First-principles data

We ran r²SCAN on MoC₂ (space group P6₂22, no. 180) and found that its density of states within about 0.2 eV of the Fermi energy is 0.339 states/eV per atom. We ran r2SCAN+rVV10 on SbO (space group Pm-3m) (remark: doubtful) and found that its density of states within about 0.2 eV of the Fermi energy is 0.210 states/eV per atom. When MnFe₃ (space group C2/m, no. 12) (2 GPa) is calculated with GGA-PBE (remark: doubtful), the density of states within about 0.2 eV of the Fermi energy is 1.361 states/eV per atom, the average v_F is 2.503 10⁵ m/s, the spin polarization ratio near the Fermi energy is 11.79 % and the maximum atom-resolved spin moment is 1.780 μ_B. When W₂CoNi (space group P4/mmm, no. 123) is calculated with WC (remark: not the ground state), the density of states within about 0.2 eV of the Fermi energy is 1.209 states/eV per atom, the spin polarization ratio near the Fermi energy is 0.27 % and the maximum atom-resolved spin moment is 0.344 μ_B. When Mn₂NF (space group R-3m, no. 166) is calculated with revPBE (remark: not the ground state), the density of states within about 0.2 eV of the Fermi energy is 0.726 states/eV per atom, the average v_F is 2.097 10⁵ m/s, the spin polarization ratio near the Fermi energy is -5.02 % and the maximum atom-resolved spin moment is 1.820 μ_B. When Mg₂SnCdO₄ (space group P4/mmm, no. 123) is calculated with GGA-PBEsol, the density of states within about 0.2 eV of the Fermi energy is 0.106 states/eV per atom. We ran r²SCAN on MgAgAs-type ErNiSb (remark: doubtful) and found that its density of states within about 0.2 eV of the Fermi energy is 0.346 states/eV per atom and its spin polarization ratio near the Fermi energy is -80.60 %. We ran optB88-vdW on ZrTe2 (space group P-3m1) and found that its density of states within about 0.2 eV of the Fermi energy is 0.329 states/eV per atom and its average v_F is 5.236 10⁵ m/s. We ran optB86b-vdW on PtTe₂ (space group P-3m1, no. 164) and found that its density of states within about 0.2 eV of the Fermi energy is 0.438 states/eV per atom. When CdMnTe2 (space group P4/mmm) is calculated with GGA-PBEsol (remark: not the ground state), the density of states within about 0.2 eV of the Fermi energy is 0.337 states/eV per atom, the average v_F is 5.801 10⁵ m/s, the spin polarization ratio near the Fermi energy is 25.71 %, the maximum atom-resolved spin moment is 4.220 μ_B and the ΔE (vs. R3m phase) is 64.07 meV/atom. When TiSi (space group Cmmm) (-2.4% uniaxial strain along [001]) is calculated with LDA (VWN), the density of states within about 0.2 eV of the Fermi energy is 0.622 states/eV per atom. When VN (space group P6₃/mmc, no. 194) ((0001) in-plane biaxial strain of +0.5%) is calculated with GGA-PBE, the density of states within about 0.2 eV of the Fermi energy is 0.403 states/eV per atom, the average v_F is 2.746 10⁵ m/s, the ΔE vs. the undeformed cell is 1.144 meV/atom and the mean in-plane normal stress in the tension-positive convention is 3.472 GPa. We ran GGA-PBEsol on TaWN₂ (space group P3m1, no. 156) and found that its density of states within about 0.2 eV of the Fermi energy is 0.784 states/eV per atom and its average v_F is 2.571 10⁵ m/s. We ran MS2 on VWCN (space group Pmm2, no. 25) and found that its density of states within about 0.2 eV of the Fermi energy is 0.123 states/eV per atom. We ran rev-vdW-DF2 on 1T-MoTe₂ and found that its density of states within about 0.2 eV of the Fermi energy is 0.383 states/eV per atom, its average v_F is 3.292 10⁵ m/s and its ΔE (vs. P21/m phase) is 158.6 meV/atom. We ran WC on Co₂NiSi₆ (space group I4/mmm, no. 139) (-1% uniaxial strain parallel to [110]) and found that its density of states within about 0.2 eV of the Fermi energy is 0.255 states/eV per atom. We ran DFT-LDA on WHfO₄ (space group Cmmm, no. 65) ((001) in-plane biaxial strain of +2.4%) and found that its density of states within about 0.2 eV of the Fermi energy is 0.709 states/eV per atom. We ran GGA-PBEsol on infinite-layer CaCoO₂ (space group P4/mmm, no. 123) and found that its density of states within about 0.2 eV of the Fermi energy is 0.703 states/eV per atom, its average v_F is 2.971 10⁵ m/s, its spin polarization ratio near the Fermi energy is -73.15 % and its maximum atom-resolved spin moment is 1.655 μ_B. When InBP₂ (space group P3m1, no. 156) is calculated with GGA-PBE, the density of states within about 0.2 eV of the Fermi energy is 0.106 states/eV per atom. When PdNi₃GeSi₃ (space group Pm, no. 6) ((100)-plane biaxial strain: -2.25%, cell clamped out of plane) is calculated with GGA-PBE, the density of states within about 0.2 eV of the Fermi energy is 0.278 states/eV per atom, the ΔE vs. the undeformed cell is 14.89 meV/atom and the mean in-plane normal stress in the tension-positive convention is -8.407 GPa. When Ag₂Ni₃Sn₂ (space group Cm, no. 8) ((010) in-plane biaxial strain of -4.5%) is calculated with LAK, the density of states within about 0.2 eV of the Fermi energy is 0.524 states/eV per atom. We ran GGA-PBE on Na₂TlAlCl₆ (space group P4/mmm, no. 123) and found that its density of states within about 0.2 eV of the Fermi energy is 0.070 states/eV per atom. We ran GGA-PBEsol on PtAgCu₂ (space group C2/m, no. 12) and found that its density of states within about 0.2 eV of the Fermi energy is 0.368 states/eV per atom, its average v_F is 7.047 10⁵ m/s, its orientationally averaged unscreened plasma frequency is 6.284 eV and its ρ × λ (directional average) is 9.819 10⁻¹⁶ Ω m². When Li₂NbSe₂ (space group P-4m2, no. 115) ((001) in-plane biaxial strain of +1.6%) is calculated with BLYP, the density of states within about 0.2 eV of the Fermi energy is 0.929 states/eV per atom, the ΔE vs. the undeformed cell is 1.961 meV/atom and the mean in-plane normal stress in the tension-positive convention is 0.855 GPa.